Computed values

DFT-LDA gives L12 HfPt3 [Pm-3m] (-2.25% biaxial strain in the (001) plane, other dimensions held) a lowest optical phonon frequency at Γ (imaginary shown as negative) of 128.0 cm⁻¹. HSE03 predicts that B5N2As3 [R3m, No. 160] (at 3 GPa) (remark: doubtful) has a theoretical bandgap energy of 0.23 eV. DFT (PBEsol) gives AuSbAs [P3m1] a V/N of 21.5 Å³ per atom. MS2 predicts that ZrCoZnIn [F-43m, No. 216] (remark: doubtful: the gap is so narrow that the bands may be crossed or inverted) has a theoretical bandgap energy of 0.02 eV. SCAN gives MgY3N [Pm-3m, No. 221] (-3% isotropic strain within the (001) plane) an energy relative to the unstrained structure of 22.26 meV atom⁻¹ and a half-trace of the in-plane stress tensor (compression negative) of -5.412 GPa. DFT (PBEsol) gives In2SSeTe [Cm] (remark: doubtful: the gap is so narrow that the bands may be inverted) a reciprocal of the direction-averaged inverse hole effective mass of 0.619 m₀. DFT (PBEsol) gives Mg2AgGaTe4 [I-42m, No. 121] an elastic stiffness c13 of 35.69 GPa, an elastic stiffness c33 of 53.08 GPa, an elastic stiffness c44 of 17.84 GPa, a Poisson's ratio (Hill) of 0.351, a longitudinal wave velocity of the polycrystalline aggregate of 3.525 km/s and a transverse elastic wave velocity in the polycrystal of 1.687 km/s. DFT (PBEsol) gives SbGa4PAs4 [R3m] (at 2 GPa) a theoretical bandgap energy of 0.00 eV. DFT (PBEsol) predicts that In5P2As2Sb [R3m, No. 160] has a G_VRH of 25.63 GPa, an isotropic Young's modulus in the Voigt–Reuss–Hill (VRH) scheme of 66.67 GPa, an elastic stiffness c11 of 94.27 GPa, an elastic stiffness c12 of 39.36 GPa, an elastic stiffness c13 of 32.51 GPa and an elastic stiffness c33 of 104.3 GPa. HSE12s predicts that SrNiSi3 [Fmm2, No. 42] has a DOS within ~0.4 eV of EF of 0.252 states/eV per atom. HSE06 hybrid DFT predicts that Mg2Pd [I4/mmm] (remark: without LO-TO splitting) has a highest phonon wavenumber at q = 0 (without LO–TO splitting) of 299 cm⁻¹. MACE-MPA-0 (machine-learned potential) gives 15R-SiC [R3m] (+1.6% biaxial strain in the (11-20) plane, other dimensions held) a lowest optical phonon frequency at Γ (imaginary shown as negative) of 155.6 cm⁻¹. HSE06 hybrid DFT predicts that OsInOCl4 [C2/m, No. 12] has a theoretical bandgap energy of 0.00 eV. r2SCAN meta-GGA predicts that Mg3ZnO4 [P3m1, No. 156] (under uniaxial strain of +1% in the [0001] direction) has a theoretical minimum direct band gap of 2.657 eV. DFT (PBEsol) predicts that Mg2Mn3O8 [P6_3mc, No. 186] has a lattice parameter a of 5.723 angstrom, a unit-cell edge length c of 9.266 angstrom, a density of 4.314 g/cm³, an average nearest-neighbor distance ⟨dNN⟩ of 1.900 angstrom and an average distance from Mg to its 4 nearest neighbors of 2.003 angstrom. r2SCAN meta-GGA predicts that Sn4STe3 [R-3m, No. 166] (under uniaxial strain of +1% in the [11-20] direction) has a unit-cell edge length c of 42.81 angstrom, a density of 6.104 g/cm³, an average nearest-neighbor distance ⟨dNN⟩ of 3.084 angstrom, a shortest S–X distance (X in the first shell) of 2.946 angstrom, a distance from S to its farthest first-shell neighbor of 2.971 angstrom and an average transverse strain of -0.331 %. DFT-LDA gives Li4BaSr3P4 [C2/m, No. 12] a formation enthalpy of -1.02 eV/atom. MS1 predicts that KIrS2 [P-3m1, No. 164] has a formation enthalpy of -0.67 eV/atom. r2SCAN meta-GGA gives Mg2CdHgTe4 [P3m1] (+1% biaxial strain in the (0001) plane) an energy relative to the unstrained structure of 1.500 meV atom⁻¹ and a half-trace of the in-plane stress tensor (compression negative) of 0.688 GPa. DFT (PBEsol) predicts that MgZnO2 [R3m] (-2% biaxial strain in the (0001) plane) has a lowest optical phonon frequency at Γ (imaginary shown as negative) of 107.9 cm⁻¹, a Tr(κL)/3 at 300 K of 42.76 W/m·K, an in-plane (⊥ c) lattice thermal conductivity at 300 K of 48.15 W/m·K, a c-axis component of the lattice thermal conductivity tensor at 300 K of 31.99 W/m·K and an average lattice thermal conductivity of the isotopically pure crystal at 300 K of 46.77 W/m·K. rSCAN gives Sc2InAlN4 [C2/m, No. 12] a reciprocal of the direction-averaged inverse hole effective mass of 0.658 m₀. PBEsol+DMFT gives TiCo2Pt [P4/mmm, No. 123] a largest long-lived d-shell local moment in the paramagnetic state of 0.443 Bohr magnetons, a maximum short-time (τ = 0) d-shell moment of 1.596 Bohr magnetons and a QP mass enhancement of 1.730. DFT (PBEsol) predicts that MoSiB4 [Immm, No. 71] has a formation enthalpy of 0.03 eV/atom. BEEF-vdW predicts that Pd2CuSn2 [P-3m1] (on the lattice of Pd2AgSn2) has a lowest optical phonon frequency at Γ (imaginary shown as negative) of 53.15 cm⁻¹.